1. reactant complex of the gas-phase ligand exchange Co(tmeda)Cl2 + Al(CH3)3 → Co(tmeda)(CH3)Cl + Al(CH3)2Cl, quartet; tmeda: tetramethylethylenediamine: ωB97X-D3(BJ) Co-Cl distance (bond that the reaction breaks) 2.27 Å, Co-Cl Mayer bond order (bond that the reaction breaks) 0.67, Al-C distance (bond that the reaction breaks) 1.99 Å, Al-C Mayer bond order (bond that the reaction breaks) 0.97, Co-C distance (bond that the reaction forms) 3.44 Å, Co-C Mayer bond order (bond that the reaction forms) 0.04
2. homogeneous gas reaction in which CoCl₂ and Si₂H₆ swap ligands to yield CoHCl and SiH₃SiH₂Cl: ωB97X-D3(BJ) Co-Cl distance (reacting bond in the first reactant) 2.09 Å, Co-Cl Mayer bond order (reacting bond in the first reactant) 1.13, Hirshfeld charge on the Co in the first reactant 0.44 e, Si-H distance (reacting bond in the second reactant) 1.49 Å, Si-H Mayer bond order (reacting bond in the second reactant) 0.95, Hirshfeld charge on the Si at the reaction site in the second reactant 0.2 e